crystal & system & theory & remark & axial ⁹¹Zr hyperfine coupling b (A∥ = a + 2b) [MHz] \\
\hline
monoclinic zirconium dioxide & interstitial nitrogen atom, charge 0, spin 1/2, about C1 symmetry, nucleus: Zr with 7 O at 2.08 to 2.32 Å and 1 N at 2.22 Å, 2.22 Å from the atom with the most spin & PBEsol on HSE06 geometries & this charge is never the stable one; the isotropic part lacks core polarization & -0.15 \\